- CdGaON (space group Pca21): r2SCAN specific heat capacity at constant volume cV (T = 298 K) 0.366 J/(g K)
- LaCr(PO4)2 (space group P-3): r²SCAN+U specific heat capacity at constant volume cV (T = 298 K) 0.514 J/(g K)
- MnMg₃O₄ (space group Pmmm): r²SCAN+U specific heat capacity at constant volume cV (T = 298 K) 0.803 J/(g K)
- KNaPrNbO5 (space group P4/nmm): r2SCAN specific heat capacity at constant volume cV (T = 298 K) 0.483 J/(g K)